Calculated properties

Within DFT (r2SCAN), B trapped at a vacancy of Si in CoSi2 (Fm-3m) (B next to 4 Co and 3 Si) is found to have a closest B-Co contact of 1.98 Å, a closest B-Si contact of 2.33 Å and a distance from B to the nearest ideal Si lattice site (vacant) of 0.51 Å.